Simulation summary

Formula & Symmetry & Case & Method & Result \\
\hline
Ti$_3$Si$_5$C$_8$ & P3m1 & (11$\bar{2}$0) biaxial strain, ε = -1% & DFT-r2SCAN & E(ε) − E(0) 3.169 meV atom⁻¹; direction-averaged in-plane stress σ$_{ip}$ (positive for tension) -4.362 GPa \\
SnSiO$_3$ & R3m & - & DFT-HSE06 & calculated VBM–CBM gap 1.84 eV \\